When the fifth intermediate in the aqueous cleavage of the Si-N bond of Si(NH2)F2-NH2 (a cluster model of silicon nitride) by acid hydrolysis with H3O⁺ (3 further explicit waters, etchant at 1 mol/L, associative path; at this point: adduct) is calculated with B3LYP-D4/C-PCM, the length of the Si–N bond to the leaving group is 1.930 angstrom.
When the fourth intermediate in the aqueous cleavage of the Si-N bond of Si(NH2)2F-NHSiH3 (a cluster model of silicon nitride) by H2SO4 (3 further explicit waters, etchant at 1 mol/L, its parts already together, associative path; at this point: adduct) is calculated with B3LYP-D4/C-PCM, the length of the Si–N bond to the leaving group is 1.773 angstrom.
We ran B3LYP-D4/C-PCM on the fourth transition state in the aqueous cleavage of the Si-N bond of Si(NH2)2F-NHSiH3 (a cluster model of silicon nitride) by F⁻ (2 further explicit waters, etchant at 1 mol/L, associative path; at this point: H transfer) and found that its length of the Si–N bond to the leaving group is 1.963 angstrom and its magnitude of the imaginary wavenumber is 955 1/cm.
When the first transition state in the aqueous cleavage of the Si-N bond of SiF3-N(SiH3)2 (a cluster model of silicon nitride) by HCl (3 further explicit waters, etchant at 1 mol/L, its parts already together, associative path; at this point: Si-O forms) is calculated with B3LYP-D4/C-PCM, the length of the Si–N bond to the leaving group is 1.697 angstrom, the magnitude of the imaginary wavenumber is 87 1/cm, the Si-O distance (forming bond) is 2.199 angstrom and the angle between the forming bond and the leaving-group bond is 90 degrees.
We ran B3LYP-D4/C-PCM on the first transition state in the aqueous cleavage of the Si-N bond of Si(NHSiH3)(OH)2-NHSiH3 (a cluster model of silicon nitride) by F⁻ (3 further explicit waters, etchant at 1 mol/L, associative path; at this point: Si-F forms) and found that its length of the Si–N bond to the leaving group is 1.717 angstrom, its magnitude of the imaginary wavenumber is 101 1/cm, its Si-F distance (forming bond) is 2.328 angstrom and its angle between the forming bond and the leaving-group bond is 81 degrees.
We ran ωB97X-D3(BJ) on gaseous Si(NEt2)2⁺ (doublet, cation of: bis(diethylamido)silicon) and found that its Si(center)–N(ligand) distance is 1.665 angstrom and its angle N-Si-N is 119 degrees.
We ran B3LYP-D4/C-PCM on the second transition state in the aqueous cleavage of the Si-N bond of Si(NH2)3-NHSiH3 (a cluster model of silicon nitride) by HF with HCl (3 further explicit waters, etchant at 1 mol/L, its parts already together, associative path; at this point: Si-O forms) and found that its length of the Si–N bond to the leaving group is 1.738 angstrom, its magnitude of the imaginary wavenumber is 74 1/cm, its Si-O distance (forming bond) is 2.540 angstrom and its angle between the forming bond and the leaving-group bond is 171 degrees.
When the intermediate in the aqueous cleavage of the Si-N bond of Si(OSiH3)3-NHSiH3 (a cluster model of silicon oxynitride) by HF with H3O⁺ (3 further explicit waters, etchant at 1 mol/L, its parts already together, associative path; at this point: adduct) is calculated with B3LYP-D4/C-PCM, the length of the Si–N bond to the leaving group is 1.964 angstrom, the new Si–F bond length is 1.720 angstrom and the angle between the newly formed bond and the leaving-group bond is 179 degrees.